monoclinic Mn2O4Y [P2/m, #10] was studied in r2SCAN+U, where its highest magnetic moment on any atom equals 3.96 μ_B, its magnetic polarization J equals 0.00 T and its E(lowest non-FM order) − E(FM) equals -42 meV per magnetic atom. BeCo(SeO3)2 [C2] was studied in r2SCAN+U, where its highest magnetic moment on any atom equals 2.56 μ_B, its magnetic polarization J equals 0.00 T and its E(lowest non-FM order) − E(FM) equals -8.4 meV per magnetic atom. tetragonal CuK4O4 [I-4, #82] was studied in r2SCAN meta-GGA, where its highest magnetic moment on any atom equals 1.03 μ_B, its magnetic polarization J equals 0.00 T and its E(lowest non-FM order) − E(FM) equals -15 meV per magnetic atom. orthorhombic FeIr2O6Pd [Cmmm, #65] was studied in r2SCAN+U, where its highest magnetic moment on any atom equals 3.50 μ_B, its magnetic polarization J equals 0.24 T, its abs(P(EF)) equals 72 % and its E(lowest non-FM order) − E(FM) equals 119 meV per magnetic atom.